Within HSE06 hybrid DFT, Ca on Ga's site next to Mn on Ga's site in wurtzite GaN (P63mc) (charge +1, spin 1, about Cs symmetry, nucleus: Ga with 4 N at 1.92 to 2.02 Å, 3.17 Å from the atom with the most spin, mean of 2 alike) is found to have a CQ(⁶⁹Ga) of 23.2 MHz, a η_EFG of 0.27, a net unpaired spin inside the atomic Voronoi polyhedron of 0.008 electrons, a s-orbital spin population in the atom's PAW sphere of 0.003 electrons and a PAW-sphere p spin population of the atom of 0.006 electrons.